Q: What does DFT (PBEsol) give for Ca4YIn5(110) surface in P4/mmm, #123 (d_slab = 8.0 Å) (remark: doubtful: the cells may differ in a second way, such as a distortion that only some of them made, so their differences needn't come from the stated change)?
A: The work function φ is 3.59 eV.

Task: estimate the hybrid DFT (HSE06) result for Ru2CoAl3(101) surface in P4/mmm, #123 (d_slab = 8.4 Å) (remark: doubtful: the cells may be in different spin or electronic states, so their differences needn't come from the stated change).
Answer: work function φ 3.74 eV

Q: What does DFT (PBEsol) give for Y2NiAl4Si2(101) surface in I4/mmm, #139 (d_slab = 8.0 Å)?
A: The work function φ is 4.02 eV.

Q: What does DFT (PBEsol) give for the (110) surface of W5Ag2 in C2/m (4.4 Å film)?
A: The work function φ is 4.54 eV.

Task: estimate the DFT (r2SCAN) result for WRh3(10-11) surface in P63/mmc, #194 (d_slab = 12.7 Å).
Answer: work function φ 4.61 eV

Task: estimate the v2-sregTM result for InSn3(100) surface in I4/mmm, #139 (d_slab = 7.0 Å).
Answer: work function φ 4.02 eV

Q: What does TM give for the (10-10) surface of Ta2NbP3 in R32 (9.9 Å film)?
A: The work function φ is 4.17 eV.

Q: What does DFT (r2SCAN) give for Fe2Ir3Zn(101) surface in P4/mmm, #123 (d_slab = 5.2 Å) (remark: doubtful)?
A: The work function φ is 4.68 eV.

Q: What does hybrid DFT (HSE06) give for a (110) slab of YAg2In (approximately 10 Å thick, with Au on the outermost Ag sites)?
A: The work function φ is 3.68 eV.

Q: What does rev-vdW-DF2 give for the (010) surface of Pt3Cu2In in Cmmm (18.1 Å film)?
A: The work function φ is 4.99 eV.

Q: What does DFT (r2SCAN) give for orthorhombic nickel monogermanide(010) surface in Pnma, #62 (d_slab = 3.4 Å)?
A: The work function φ is 4.96 eV.

Task: estimate the DFT (PBEsol) result for the (001) surface of Ca3Zn2Si4 in C2/m (16.2 Å film).
Answer: work function φ 4.14 eV

Task: estimate the r²SCAN+D3(BJ) result for IrPt3(111) surface in Pm-3m, #221 (d_slab = 13.5 Å).
Answer: work function φ 5.70 eV

Q: What does hybrid DFT (HSE06) give for Sc2Pd2Sn(100) surface in P4/mbm, #127 (d_slab = 11.2 Å)?
A: The work function φ is 3.30 eV.

Q: What does PBEsol+D3(BJ) give for a (110) slab of HgTl (thickness ≈ 11 Å)?
A: The work function φ is 3.90 eV.

Task: estimate the hybrid DFT (HSE06) result for the (0001) surface of Ni6Ga8Al in R-3 (9.7 Å film).
Answer: work function φ 4.33 eV

Task: estimate the DFT (PBEsol) result for a (010) slab of Ag2Cu2TeO6 (~9 Å thick, indexed on the ordered crystal's axes, outermost Cu replaced by Cr).
Answer: work function φ 4.32 eV

Q: What does DFT (r2SCAN) give for Ca5Mg4Y(101) surface in P4/mmm, #123 (d_slab = 11.4 Å)?
A: The work function φ is 3.04 eV.

Q: What does r²SCAN+D3(BJ) give for Rh5Ge2Si(100) surface in Pbam, #55 (d_slab = 10.7 Å)?
A: The work function φ is 4.53 eV.

Task: estimate the DFT (r2SCAN) result for FeRhNi2(100) surface in I4/mmm, #139 (d_slab = 8.9 Å).
Answer: work function φ 4.61 eV

Q: What does DFT (PBEsol) give for a (101) slab of Mg2Y3Sc (t_film ≈ 14 Å, surface ∥ parent {301}_tet, Li replacing the outermost Mg)?
A: The work function φ is 3.11 eV.

Q: What does DFT (PBEsol) give for YScAuAg(110) surface in P4mm, #99 (d_slab = 9.7 Å)?
A: The work function φ is 3.43 eV.

Task: estimate the DFT (r2SCAN) result for the (10-10) surface of ZrAu2Al in P63/mmc (7.6 Å film).
Answer: work function φ 4.23 eV

Q: What does vdW-DF2 give for the (11-20) surface of IrO3 in R-3c (9.6 Å film)?
A: The work function φ is 6.68 eV.

Q: What does DFT (r2SCAN) give for BaMnRuP2(100) surface in I-4m2, #119 (d_slab = 7.8 Å)?
A: The work function φ is 3.81 eV.

Q: What does DFT (r2SCAN) give for TiMo(010) surface in Pmmn, #59 (d_slab = 14.1 Å)?
A: The work function φ is 3.44 eV.

Q: What does DFT (PBEsol) give for CrFe2Rh(100) surface in I4/mmm, #139 (d_slab = 7.2 Å) (remark: doubtful)?
A: The work function φ is 4.57 eV.

Task: estimate the rVV10 result for a two-dimensional crystal of NbSe5 in Cmcm, #63 (3 layers thick) (remark: doubtful).
Answer: work function φ 4.52 eV

Task: estimate the SOGGA result for Mg3La3Ir2Au(10-10) surface in P-62m, #189 (d_slab = 6.5 Å).
Answer: work function φ 2.69 eV

Task: estimate the BEEF-vdW result for Mg2LaZn4(100) surface in I4/mmm, #139 (d_slab = 6.9 Å).
Answer: work function φ 4.16 eV

Q: What does DFT (LDA) give for NiAs-type nickel polonide(10-10) surface (d_slab = 10.8 Å)?
A: The work function φ is 4.43 eV.

Task: estimate the hybrid DFT (HSE06) result for Hf2V2C3(001) surface in C2/m, #12 (d_slab = 5.0 Å).
Answer: work function φ 3.92 eV